r2SCAN molecular dynamics gives the recoil ejection of AlF from the surface of α-Al$_{2}$O$_{3}$(0001), initially bare, with O replaced by 2 F at 5.1 per nm² (collective outward-normal kick to AlF, 2 Al-O and 2 Al-F surface bonds, Al 1.15 Å below the highest atom, 1.37 nm² cell, 0 K) (remark: not checked against measurements; may be off, as the trajectory didn't conserve energy well) an estimated outward kinetic energy E$_{k}$ retained by AlF$_{3}$ after ejection by a recoil of 7.644 eV of 0.07 eV.
DD-RSH-CAM gives a K$_{\mathrm{i}}$ center in cubic Dy$_{2}$O$_{3}$ (remark: this charge state isn't settled) a shortest K–O separation, defect charge -1 of 2.37 Å.